crystal & case & functional & remark & Si-29 contact hyperfine constant [MHz] & ²⁹Si anisotropic hyperfine parameter b (with A∥ = a + 2b) [MHz] \\
\hline
4H-carborundum & Cd$_\text{Si}$ defect, 4H polytype, charge -1, spin 1/2, on the hexagonal site of Si, about C1 symmetry, nucleus: Si with 4 C at 1.84 to 1.89 Å, 1.84 Å from the atom with the most spin, mean of 2 alike & DD-PBE0 on HSE06 geometries & the isotropic part lacks core polarization & 20.0 & -0.18 \\